Calculated properties

monoclinic Cd₃ZnHg₂O₆ [C2/m] | RPA@r²SCAN (remark: doubtful: the cell and its end members may not have kept one structure) | alloy formation enthalpy from the R3̄m parent compounds CdHgO₂ and CdZnO₂ 58.75 meV atom⁻¹